DFT results

Y2Ir4InSi3 in P-4m2
functional: r²SCAN
ε2^inter(3 eV): 10
ε2^inter(5 eV): 7.6

Ta2 Tc1 in I4/mmm
functional: r²SCAN
ε2^inter(3 eV): 28
ε2^inter(5 eV): 14

Au2 Mg9 Sr1 in I4_1/amd
functional: r²SCAN
ε2^inter(0.5 eV): 107
ε2^inter(0.75 eV): 70
ε2^inter(1 eV): 62
ε2^inter(1.25 eV): 41
ε2^inter(1.5 eV): 28
ε2^inter(2 eV): 14

Ca1 Mg2 Sn2 Zn2 in R-3m
functional: r²SCAN
ε2^inter(0.5 eV): 1.7
ε2^inter(0.75 eV): 9.1
ε2^inter(1 eV): 31
ε2^inter(1.25 eV): 32
ε2^inter(1.5 eV): 34
ε2^inter(2 eV): 33

Ca2NiCuP2 in P-6m2
functional: r²SCAN
ε2^inter(3 eV): 7.7
ε2^inter(5 eV): 6.7

La2Ag3 in I4/mmm
functional: r²SCAN
ε2^inter(0.5 eV): 54
ε2^inter(0.75 eV): 36
ε2^inter(1 eV): 22
ε2^inter(1.25 eV): 24
ε2^inter(1.5 eV): 20
ε2^inter(2 eV): 16

CuAu3Ga2 in Pmmn
functional: r²SCAN
ε2^inter(0.5 eV): 95
ε2^inter(0.75 eV): 84
ε2^inter(1 eV): 47
ε2^inter(1.25 eV): 34
ε2^inter(1.5 eV): 30
ε2^inter(2 eV): 18

Al1 Fe6 Si5 in Immm
functional: r²SCAN
ε2^inter(0.5 eV): 3.3
ε2^inter(0.75 eV): 2.1
ε2^inter(1 eV): 3.6
ε2^inter(1.25 eV): 7.8
ε2^inter(1.5 eV): 13
ε2^inter(2 eV): 15